- densified a-SiO2, one H2O molecule, single-cell bottleneck in a ring containing 7 silicon and 7 oxygen atoms, center-to-nearest-atom distance 2.16 Å in the pristine glass, closest approach 1.87 Å between H and O: transition-state theory on r2SCAN+rVV10 (remark: not checked against measurements; the glass is a bond-switching model; a lower path may be missing; uncertain by an order of magnitude or more; a real film may be far more permeable) log10 of the permeability in mol/(m s Pa) (that cell's, dilute gas, 200 °C) -23.4, log10 of the permeability in mol/(m s Pa) (that cell's, dilute gas, 400 °C) -21.0, log10 of the permeability in mol/(m s Pa) (that cell's, dilute gas, 900 °C) -18.4
- H-containing amorphous SiOCN (11 at.% H, simulated as Si40O40N18C10H14), one HCl molecule: transition-state theory on PBE0-D3(BJ) on r2SCAN+rVV10 geometries (remark: not checked against measurements; the glass is a bond-switching model; may hold only below about 10^3 Pa; for the intact gas, which may also react with the glass; uncertain by an order of magnitude or more; a real film may be far more permeable) log10 of the permeability in mol/(m s Pa) (dilute gas, 25 °C, median over 5 cells) -32.7
- low-k organosilicate glass (SiCOH) with a 2:3 CH3:Si ratio (Si27C18O45H54 supercell), one HCl molecule, bottleneck geometry for a single cell: centre to nearest atom of the empty glass 1.64 Å, shortest guest–glass separation H···O 1.78 Å: transition-state theory on r2SCAN+rVV10 (remark: not checked against measurements; the glass is a bond-switching model; may hold only below about 10^5 Pa; what the saddle joins is unconfirmed; one of the path's saddles is unconfirmed, so the barrier may be too low; a lower path may be missing; the top is approximate, as no saddle converged; uncertain by an order of magnitude or more; a real film may be far more permeable) log10 of the permeability in mol/(m s Pa) (that cell's, dilute gas, 25 °C) -17.5
- a-C:H with 36 at.% H (modeled as C96H54), one NH3 molecule: transition-state theory on r2SCAN on r2SCAN+rVV10 geometries (remark: not checked against measurements; the glass is a bond-switching model; for the intact gas, which may also react with the glass; uncertain by an order of magnitude or more; a real film may be far more permeable) log10 of the permeability in mol/(m s Pa) (dilute gas, 200 °C, median over 5 cells) -35.8, log10 of the permeability in mol/(m s Pa) (dilute gas, 400 °C, median over 5 cells) -29.7
- organosilicate glass (SiCOH) with CH2 as a quarter of its bridges (modelled as Si32C16O48H32), one Xe atom, at one cell's bottleneck, in a ring of 11 Si, 3 C and 8 O atoms, centred 1.23 Å from the nearest atom of the undisturbed glass, closest contact Xe to H 2.44 Å: transition-state theory on r2SCAN+rVV10 (remark: not checked against measurements; the glass is a bond-switching model; uncertain by an order of magnitude or more; a real film may be far more permeable) log10 of the permeability in mol/(m s Pa) (that cell's, dilute gas, 200 °C) -40.1, log10 of the permeability in mol/(m s Pa) (that cell's, dilute gas, 400 °C) -32.5
- Si36N22C28H54 model of a-SiCN:H at 39 at% H, one CO2 molecule: transition-state theory on r2SCAN on r2SCAN+rVV10 geometries (remark: not checked against measurements; the glass is a bond-switching model; for the intact gas, which may also react with the glass; uncertain by an order of magnitude or more; a real film may be far more permeable; in some cells the top is approximate, as no saddle converged) log10 of the permeability in mol/(m s Pa) (dilute gas, 200 °C, median over 5 cells) -20.9, log10 of the permeability in mol/(m s Pa) (dilute gas, 400 °C, median over 5 cells) -19.3
- vitreous Si4O5N2, one CH4 molecule, at the bottleneck of one simulation cell, within a ring of 6 Si, 3 N and 3 O, centered 1.97 Å from the nearest atom of the unperturbed glass, shortest contact H···O 1.89 Å: transition-state theory on r2SCAN+rVV10 (remark: not checked against measurements; a learned potential made the glass; uncertain by an order of magnitude or more; a real film may be far more permeable) log10 of the permeability in mol/(m s Pa) (that cell's, dilute gas, 25 °C) -57.0, log10 of the permeability in mol/(m s Pa) (that cell's, dilute gas, 200 °C) -41.6, log10 of the permeability in mol/(m s Pa) (that cell's, dilute gas, 400 °C) -33.7, log10 of the permeability in mol/(m s Pa) (that cell's, dilute gas, 900 °C) -25.6
- amorphous silicon oxycarbide with 9% C and no H (modelled as Si42C10O64), one NH3 molecule, at one cell's bottleneck, in a ring of 9 Si and 9 O atoms, centred 2.38 Å from the nearest atom of the undisturbed glass, closest contact H to O 2.22 Å: transition-state theory on r2SCAN+rVV10 (remark: not checked against measurements; the glass is a bond-switching model; for the intact gas, which may also react with the glass; uncertain by an order of magnitude or more; a real film may be far more permeable) log10 of the permeability in mol/(m s Pa) (that cell's, dilute gas, 200 °C) -18.7, log10 of the permeability in mol/(m s Pa) (that cell's, dilute gas, 400 °C) -17.6, log10 of the permeability in mol/(m s Pa) (that cell's, dilute gas, 900 °C) -16.3
- BPSG oxide with atomic ratios B/Si = 3/14 and P/Si = 2/14 (simulation cell Si28B6P4O75), one NH3 molecule, at the bottleneck in one glass model, encircled by 8 Si, 3 B, 1 P and 12 O atoms, centred 2.08 Å from the closest atom of the undistorted host, tightest contact 1.91 Å from guest H to host O: transition-state theory on r2SCAN+rVV10 (remark: not checked against measurements; the glass is a bond-switching model; may hold only below about 10^-1 Pa; a lower path may be missing; uncertain by an order of magnitude or more; a real film may be far more permeable) log10 of the permeability in mol/(m s Pa) (that cell's, dilute gas, 25 °C) -27.0
- organosilicate glass (SiCOH) with one methyl group to three Si (modelled as Si30C10O55H30), one HF molecule, at one cell's bottleneck, centred 2.55 Å from the nearest atom of the undisturbed glass, closest contact H to O 2.01 Å: transition-state theory on r2SCAN+rVV10 (remark: not checked against measurements; the glass is a bond-switching model; a lower path may be missing; uncertain by an order of magnitude or more; a real film may be far more permeable) log10 of the permeability in mol/(m s Pa) (that cell's, dilute gas, 200 °C) -11.7, log10 of the permeability in mol/(m s Pa) (that cell's, dilute gas, 400 °C) -12.2